DFT results

When a neutral Nb vacancy (site 5 of 5) in TaNb5C2N4 (P1) (24-atom cell) is calculated with SCAN, the D(E) averaged from about 0.4 eV below to about 0.4 eV above E_F is 0.323 states/eV per atom. We ran PET-OMAD-S (machine-learned potential) on a neutral H interstitial in MoAl12 (Im-3) (26-atom cell, Mo-rich) and found that its defect formation enthalpy ΔH_f is 0.15 eV. When a (010)-oriented orthorhombic calcium chloride surface (Pnnm) (film thickness 9.6 Å) is calculated with DFT (PBE), the ionization energy is 7.77 eV. When Cs3Rb3Cl3IBr2 (Cmm2) is calculated with r2SCAN meta-GGA, the computed bandgap is 5.03 eV. We ran DFT-LDA on a (11-20)-oriented Mg1 S2 surface (R-3m) (film thickness 21.9 Å) and found that its computed bandgap is 0.89 eV. We ran HSE06 hybrid DFT on a 2D sheet of Bi1 S3 Sb1 (R3m) (2-layer stack) (remark: doubtful) and found that its ionization energy is 6.11 eV. When the (100) surface of tetragonal Fe2As (P4/nmm) (3.7 Å film) is calculated with r2SCAN meta-GGA, the D(E) averaged from about 0.2 eV below to about 0.2 eV above E_F is 0.750 states/eV per atom, the spin polarization near E_F is -10.50 % and the maximum spin magnetic moment on a single atom is 2.905 μB. We ran DFT (PBEsol) on ZrTi3S4O4 (Cm) and found that its density is 3.101 g/cm^3, its mean nearest-neighbor separation is 2.024 Å, its unit-cell parameter a is 12.96 Å, its lattice constant b is 3.699 Å, its length of lattice vector c is 11.31 Å and its lattice angle β of the conventional cell is 122.5 °.